First-principles data

| compound | symmetry | system | functional | remark | result |
|---|---|---|---|---|---|
| polar orthorhombic (Pca21) Hf0.5Zr0.5O2 with Ti on 3.12% of the cation sites | - | fully relaxed, one Zr16Hf15TiO64 special quasirandom structure (SQS), single-domain, x_1 along the long axis and x_3 along P, with P referenced to fluorite | DFT-r2SCAN | not checked against measurements | elastic constant C44 89 GPa; elastic constant C55 82 GPa; elastic constant C66 125 GPa |
| reaction Ti(C6H6)2* → Ti(cyclo[CCHCHCHCHCH])(C6H6)* + H* on Si-terminated C54-TiSi2(111) | - | - | r2SCAN+rVV10//rev-vdW-DF2 | the same calculation in rev-vdW-DF2 missed its lab check | Ea from the adsorbed reactant 0.61 eV; transition-state energy referenced to the vapor-phase reactant -0.55 eV |
| substitutional N on the O site in amorphous In-Ga-O (In:Ga = 3:1) | - | O site, original bond lengths 1.91 Å (Ga) and 2.20, 2.21, 2.33 Å (In) | DFT-HSE06 | a learned potential made the glass; not checked against measurements, and a related check on crystals missed; one site in one model | reaction energy ΔE for V_O (charge 0) + ½N2 → filled site (charge -1) with EF at the conduction band minimum (negative if favourable) -0.16 eV; reaction energy ΔE for V_O (charge +2) + ½N2 → filled site (charge -1) with EF at the conduction band minimum (negative if favourable) 0.79 eV |
| neutral Al atom interacting with a neutral P atom in vacuum | - | lowest electronic state found, relative to the separated-atom limit | scalar-relativistic ωB97M-V | not checked against measurements | pair interaction energy at an interatomic distance of 0.4 Å 952.5 eV; pair interaction energy at an interatomic distance of 0.45 Å 736.2 eV; pair interaction energy at an interatomic distance of 0.5 Å 549.4 eV; pair interaction energy at an interatomic distance of 0.6 Å 308.7 eV; pair interaction energy at an interatomic distance of 0.7 Å 183.5 eV; pair interaction energy at an interatomic distance of 0.8 Å 115.3 eV |
| cassiterite (SnO2) | - | W-for-Sn substitution, ground-state configuration in each charge state | DD-r2SCAN | the supercell may bias an open shell's anisotropy; not checked against measurements | min eig(Pij), elastic dipole tensor, q = +1, EF − E_VBM = 0 (positive for expansion) -6.8 eV; intermediate principal component of the defect elastic dipole in charge state +1, Fermi energy at the valence-band maximum, positive for a defect that expands the host -4.8 eV; P_max(q = +1, EF = E_VBM), largest eigenvalue of the elastic dipole tensor (positive = expansion) -2.1 eV |
| HfSiO4 | No. 141 | W_i diffusion, path: the lowest for long-range travel along one line, charge +2 | DFT-r2SCAN | the supercell may bias an open shell's anisotropy; not checked against measurements | activation energy for migration under hydrostatic strain, volume change -1.5% 1.169 eV; activation energy for migration under hydrostatic strain, volume change +1.5% 1.020 eV; hopping barrier for (001) biaxial strain of -2% 1.383 eV; hopping barrier for (001) biaxial strain of +2% 0.768 eV; diffusion barrier for the most favourable orientation under uniaxial [100] loading, strain -1% 1.227 eV; diffusion barrier for the most favourable orientation under uniaxial [100] loading, strain +1% 1.073 eV |
| amorphous InGaZnO4 (cooled at 270 K/ps) | - | O vacancy (charge +1; the missing O was bonded to 1 In, 1 Ga and 2 Zn; nearest metals Ga at 1.7 Å, In at 2.4 Å, Zn at 2.4 Å, Zn at 2.9 Å and Zn at 3.4 Å) | LAK on r2SCAN geometries | not checked against measurements; a learned potential made the glass; the structure isn't a minimum in HSE06; this form is never the stable one in HSE06 | standard deviation of the full EPR spectrum due to In, Ga and H hyperfine splittings 66.0 mT; rms width of the whole ESR spectrum from In, Ga and H hyperfine coupling with the dominant nucleus omitted 25.4 mT; effective fraction of the ~170-atom cell over which the spin is delocalised (participation ratio) 0.048 |
| cubic RhSi | No. 198 | at the r2SCAN equilibrium geometry | DFT-r2SCAN | - | ρλ at constant λ 76.5 ×10⁻¹⁶ Ω m² |